formula	space group	system	method	result	experiment
rhombohedral MgInAlO₄	R3m, #160	-	MACE-MPA-0 (machine-learned potential)	bulk modulus B_0 154 GPa	-
C40 NbSi2	P6422	(0001) surface, 4.4 Å film	PBEsol	work function Φ 4.41 eV	NbSi2 (P6222): work function 4.18 eV (298 K)